Computed values

compound  case  functional  remark  lowest principal value of the elastic dipole (positive if it expands the crystal) (charge 0) [eV]  middle principal value of the elastic dipole (positive if it expands the crystal) (charge 0) [eV]  highest principal value of the elastic dipole (positive if it expands the crystal) (charge 0) [eV]
β-SiC  Rh-on-Si substitution, ground-state structure at each charge state q  r²SCAN  not checked against measurements  5.5  5.5  10.8